At the GGA-PBE level, ZrHf2Si3N8 (P1) (remark: doubtful: it includes the strain energy of another functional's geometry) shows a formation energy referenced to the R3 phases of Hf3Si3N8 and Zr3Si3N8 of 0.338 meV per atom.